monoclinic CuGaZn5 [C2/c] was studied in DFT-r2SCAN, where its magnitude of the Ga quadrupole coupling constant equals 25.7 MHz and its highest nuclear quadrupole resonance frequency of gallium equals 13.4 MHz.
orthorhombic BaF7Mg2 [Cmmm] was studied in DFT-r2SCAN, where its magnitude of the Mg quadrupole coupling constant equals 7.22 MHz and its highest nuclear quadrupole resonance frequency of magnesium equals 1.93 MHz.
Within DFT-r2SCAN, MgTiNi14 [P4/mmm] is found to have a magnitude of the Ti quadrupole coupling constant of 6.13 MHz and a highest nuclear quadrupole resonance frequency of titanium of 1.31 MHz.
Ba2MgSb2 [Ibam] was studied in r²SCAN+rVV10, where its magnitude of the Mg quadrupole coupling constant equals 0.663 MHz, its highest nuclear quadrupole resonance frequency of magnesium equals 0.179 MHz, its Vzz(Sb) equals -4.85 ×10²¹ V/m², its EFG asymmetry (Sb) equals 0.88, its magnitude of the Sb quadrupole coupling constant equals 63.7 MHz and its highest nuclear quadrupole resonance frequency of antimony equals 17.2 MHz.
cubic BiInO6Sr2 [Pn-3] was studied in DFT-r2SCAN, where its magnitude of the In quadrupole coupling constant equals 9.15 MHz, its highest nuclear quadrupole resonance frequency of indium equals 1.52 MHz, its Vzz(O) equals 10.9 ×10²¹ V/m², its EFG asymmetry (O) equals 0.05, its magnitude of the O quadrupole coupling constant equals 6.72 MHz and its highest nuclear quadrupole resonance frequency of oxygen equals 2.02 MHz.
trigonal AgCu2Ga2Sc [P-3m1] was studied in DFT-r2SCAN, where its magnitude of the Cu quadrupole coupling constant equals 14.2 MHz, its highest nuclear quadrupole resonance frequency of copper equals 7.11 MHz, its Vzz(Ag) equals -2.45 ×10²¹ V/m², its EFG asymmetry (Ag) equals 0.00, its Vzz(Ga) equals 9.19 ×10²¹ V/m² and its EFG asymmetry (Ga) equals 0.00.
Within DFT-r2SCAN, orthorhombic B4Ca2PtRh4 [Fmmm] is found to have a magnitude of the B quadrupole coupling constant of 0.785 MHz and a highest nuclear quadrupole resonance frequency of boron of 0.421 MHz.
rhombohedral NaO12Pu3Rb2 [R-3m] was studied in r²SCAN+U, where its magnitude of the Na quadrupole coupling constant equals 2.37 MHz and its highest nuclear quadrupole resonance frequency of sodium equals 1.18 MHz.